DFT results

aqueous oxidation of the Si-H bond of Si(SiH3)3-H (a cluster model of silicon) by peracetic acid with HF, 3 more explicit waters, c(etchant) = 1 mol/L, etchant preassembled, oxidation in one step
functional: r²SCAN-D4/SMD//B3LYP-D4
remark: this method missed its lab check; the change with temperature is unreliable; B3LYP-D4 and ωB97M-V disagree, so the saddle may be misplaced
common logarithm of the transition-state theory (TST) rate per bond per second with 1 molar pre-associated etchant at 80 °C: 0.4

InGaZnO4 (space group P2/m), interstitial F next to interstitial H, Ga and Zn ordered in rows, charge +1, spin 1/2, about C1 symmetry, nucleus: Zn with 4 O at 1.96 to 2.02 Å, 2.02 Å from the atom with the most spin
functional: PBEsol on HSE06 geometries
remark: a lower, rearranged state exists
quadrupole coupling constant of ⁶⁷Zn: 12.6 MHz
integrated spin magnetization in the atom's Voronoi volume: 0.012 electrons

cubic Cu (space group Fm-3m, no. 225), Ti-Cl complex formed by replacing two Cu atoms with one Ti and one Cl, 108-site supercell, 4.00 Å apart, on lattice sites 3.57 Å apart, sharing no host neighbours
functional: PBEsol on rescaled r²SCAN geometries
remark: the same calculation in r2SCAN missed its lab check on indium's pairs in Cu and Ag
E_b (positive if bound): -0.152 eV

Ru(chd) adsorbed on Ru(0001), chd: 1,3-cyclohexadiene
functional: rev-vdW-DF2
total net Bader charge summed over the adsorbate atoms: 0.14 e
adsorption-induced work function shift Δφ for a surface area of 1.02 nm² per adsorbate: -1.03 eV
top harmonic vibrational frequency of the adsorbed species: 3093 cm^-1

CF2CCHCCF adsorbed on θ-CuAl2(001) with Al termination
functional: detailed balance with unit sticking on optB88-vdW//rev-vdW-DF2
remark: the same calculation in rev-vdW-DF2 missed its lab check on binding energies
log10 of the desorption rate constant in s⁻¹ at 200 °C: -29.6
log10 of the desorption rate constant in s⁻¹ at 300 °C: -20.9
log10 of the desorption rate constant in s⁻¹ at 400 °C: -14.9

clean TiN(100) surface, C atom (in C3H7Cl2Si; bonded to 2 H and 2 C) of reacted Si(nPr)Cl3 (split into C3H7Cl2Si (on Ti) and Cl (on Ti)), areal coverage of 0.86 per square nanometer
functional: RPBE ΔSCF on r²SCAN+rVV10 geometries
remark: its lab check passed, but had no case like this; other products may be lower; the hole is probably overscreened in this small cell; a charge-transfer final state, so the main line may lie higher
C 1s binding energy (referenced to the Fermi level, calibrated to one measured line): 285.73 eV

cubic C (space group Fd-3m, no. 227), pair made of interstitial H and a C self-interstitial, charge 0, spin 1/2, about Cs symmetry, nucleus: H with 1 C at 1.01 Å, part of the defect, 1.8 Å from the atom with the most spin
functional: PBEsol on HSE06 geometries
¹H Fermi contact coupling: 1.82 MHz
¹H anisotropic hyperfine constant b (A∥ = a + 2b): 5.66 MHz
integrated spin magnetization in the atom's Voronoi volume: 0.002 electrons

Cd-doped monoclinic HfO2 (P21/c) with Cd on 3.12% of cation sites and charge-compensating vacancies on 1.56% of O sites, zero external stress, random alloy modelled by one Hf31CdO63 SQS
functional: HSE06 on r²SCAN+rVV10 geometries
remark: not checked against measurements
ΔE vs. Pca2_1: -68.7 meV per formula unit

Al(CH2CHCH2)(C2H5)2(ads) → Al(C2H5)2(ads) + CH2CHCH2(ads) on mixed-terminated (Al/Co) CoAl(110)
functional: harmonic transition-state theory on rev-vdW-DF2
remark: this method missed its lab check on barriers; the saddle has no imaginary mode on a rigid slab
300 °C reverse rate constant per site at unit coverages, log10(k/s⁻¹): 10.6
log10 of the reactive sticking probability at 300 °C: 0.0

otherwise hydrogen-covered silicon (111) face, band of the bend of SiH bonded to two Cl and Si (2 modes per cell) at the reacting site after the step SiH2Cl2(g) → SiHCl2* + H* (at two neighbouring top atoms (bare Si and bare Si)), A_cell = 1.2 nm²
functional: r²SCAN+rVV10
remark: the product may have lower forms
ω_harm (lowest mode of the band): 758 cm^-1
highest harmonic frequency in the band: 778 cm^-1
harmonic vibrational wavenumber for light polarised along the surface normal: 758 cm^-1
harmonic wavenumber ν̃ probed by an in-plane electric field: 776 cm^-1

bare TiSi2(001) in the C54 phase, reaction Ru(acac)2(CO)2 → Ru(acac)2(CO)* + CO* (with further changes of bonds; Ru(acac)2(CO)2 = bis(acetylacetonato)dicarbonylruthenium), supercell area 1.57 nm², p_gas = 10 Pa
functional: transition-state theory on optB88-vdW//r²SCAN+rVV10
remark: r2SCAN+rVV10 missed its lab check on sticking probabilities; a lower path may exist; a lower, reacted state exists; includes a rearrangement of the surface; other bonds change too; the adsorbed molecule has a nearly broken bond; the product can fall back, so it assumes a further step that takes 1 s; the slab has a lower form; with estimated vibrations
log10 of net reaction events per site per second at 150 °C, disregarding competing reactions: -14.5
log10 of net reaction events per site per second at 250 °C, disregarding competing reactions: -11.5
log10 of net reaction events per site per second at 350 °C, disregarding competing reactions: -9.6
log10 of net reaction events per site per second at 450 °C, disregarding competing reactions: -8.2

T-phase (P4mm) PbTiO3 (001) layer between two grounded Pt (001) contacts, 17 cation planes thick, ending in TiO2, fcc Pt strained to fit the film, abrupt single-domain model, with Zr in place of all the outermost cations at its top interface, polarized toward the top interface
functional: PBEsol on r²SCAN+rVV10 geometries
remark: not checked against measurements; a band edge is near the Fermi level in r2SCAN+rVV10, so carriers may spill into the film
ΔΦ_Bn (top interface, vs. stoichiometric interface): 1.39 eV